rev-vdW-DF2//r2SCAN+rVV10 run on amorphous SiO2 with 4.1 OH per nm², etch step (*O)3SiCl + HF(g) → (*O)2SiClF + *OH (HF breaking the Si-O back bond), at the Si that starts bonded to O at 1.61, O at 1.63, O at 1.64 and Cl at 2.01 Å, whose 1.64 Å bond breaks, 1.45 nm² cell (remark: not checked against measurements; one patch of a glass that a learned potential made; one site of one small amorphous model; the surface is metastable, as it has a lower form) finished: adsorption energy before reaction (negative if bound) = -0.64 eV, reaction energy (from the separated reactants to the product) = -1.17 eV, reaction energy (from the separated reactants to the product, at the best site found) = -1.60 eV
RPBE//r2SCAN+rVV10 run on chlorine-passivated Si(100)-2×1 surface with one chlorine atom on each dimer atom, etch step (*Si)2(*SiCl)Si• + SF6(g) → (*Si)2(*SiCl)SiF + SF5(g) (the dangling bond taking F from SF6), 1.18 nm² surface cell (remark: not checked against measurements) finished: adsorption energy before reaction (negative if bound) = 0.07 eV, reaction energy (from the separated reactants to the separated products) = -1.69 eV, reaction energy (from the separated reactants to the adsorbed products, before desorption) = -1.63 eV, desorption energy of the gaseous product = -0.06 eV